Computed values

Crystal	Space group	Functional	Width of hyperbolic range [eV]	Mean interband ε2 from 800 to 2500 nm
Ag3PdBa4	Pmm2	r²SCAN	0.00	18
In3Au2CuLa3	P-62m	r²SCAN	0.00	45
ordered In0.5Ga0.5Sn2	Immm	r²SCAN	0.00	75
InTa7	Cmmm	r²SCAN	0.00	48
CuPd2Y3	P21/m	r²SCAN	0.00	38
MnRbSe2	I-4m2	r2SCAN+rVV10	0.00	4.7
ordered Sr0.5Ca0.5Pd5	Pmmm	r²SCAN	0.00	38
WAlGe	I4mm	r²SCAN	0.08	19
Ca2Pt3AlSi4	P-4m2	r²SCAN	0.00	30
Mo3W2Ta3	Immm	r²SCAN	0.00	34
Sn2SbSe	P4mm	r2SCAN+rVV10	0.00	29
Ga2AgSr5	I4/mcm	r²SCAN	0.00	30